formula  space group  system  method  result
Ir₇Ge₂Si₂  No. 156  -  AM05  DOS near EF (about ±0.4 eV) 0.529 states/eV per atom
Pt2NiAg2Cu7  Pmm2  +1% biaxial strain in the (001) plane  DFT-LDA  DOS near EF (about ±0.4 eV) 0.459 states/eV per atom; strain energy 1.140 meV/atom; average in-plane stress (σxx + σyy)/2 (tensile > 0) 1.487 GPa